HISS gives Al_In near the a-HfO2/a-In3GaZn2O8 interface (3.3 Å into the amorphous In3GaZn2O8 from interface 1) (remark: one site in one model; a metastable level in HSE06; includes a wider rearrangement of the stack; the same calculation in HSE06 missed its lab check) a transition level above valence band of amorphous In3GaZn2O8 (+2/+1) of 1.86 eV.
r2SCAN gives V_In with added H near the a-Al2O3/a-In3GaZn2O8 interface (2.3 Å into the amorphous In3GaZn2O8 from interface 1) (remark: one site in one model; one charge is only metastable; the glass itself may hold the carrier; the passivant doesn't stay bonded at the defect; the defect moves or rebonds away from this site; includes a wider rearrangement of the stack; its depth differs with its charge; the same calculation in HSE06 missed its lab check) a transition level above valence band of amorphous In3GaZn2O8 (+3/+2) of -0.45 eV.